Q: What does r2SCAN give for Mg2InTaO6 (No. 146)?
A: The stiffness coefficient c11 is 302 GPa, the stiffness coefficient c12 is 127 GPa, the stiffness coefficient c13 is 101 GPa, the stiffness coefficient c33 is 274 GPa, the stiffness coefficient c44 is 83.2 GPa and the stiffness coefficient c14 is 9.9 GPa.

Task: estimate the r2SCAN result for Zn2SnGeN4 (No. 82).
Answer: stiffness coefficient c16 -1.2 GPa

Q: What does r²SCAN+rVV10 and r²SCAN give for BaCaMgSbAs (No. 36)?
A: The stiffness coefficient c11 is 87.2 GPa, the stiffness coefficient c12 is 35.3 GPa, the stiffness coefficient c13 is 16.4 GPa, the stiffness coefficient c22 is 78.6 GPa, the stiffness coefficient c23 is 16.5 GPa and the stiffness coefficient c33 is 79.5 GPa.

Task: estimate the r2SCAN result for half-Heusler HfRhSb.
Answer: stiffness coefficient c11 242 GPa, stiffness coefficient c12 112 GPa and stiffness coefficient c44 75.2 GPa